First-principles data

InGaZnO4 (R3m) containing 1.4×10²¹ cm⁻³ of P_Zn defects (11.1% of Zn sites), crystalline, Ga and Zn in distinct layers, ordered neutral dopants, lattice constants fixed at pristine r2SCAN values, dopant site symmetry m, SOC neglected; r2SCAN meta-GGA (remark: not checked against measurements; the host is distorted throughout the cell; another form is close in energy, and other methods may prefer it; the valence band edge is ill-defined); calculated band centre of the second-lowest impurity band in the band gap above the VBM: 1.26 eV; calculated minimum energy of the second-lowest defect band within the gap, measured from the valence-band edge: 0.97 eV; calculated top of the second-lowest impurity band in the band gap, measured from the valence band maximum: 1.32 eV; electron occupancy of the next-to-lowest impurity band in the gap: 100 %; P-projected weight of the second-lowest impurity band within the bandgap: 30 %; localization on the atoms neighbouring P of the second-lowest in-gap impurity band: 48 %